Simulation summary

H-adatom-decorated Hf_W in isolated 1L 2H-WS2
functional: HSE
favoured charge state q for E_F in the middle of the gap: -1 e
highest accessible stable charge state q: 0.00 e
lower limit of the stable charge-state range: -1 e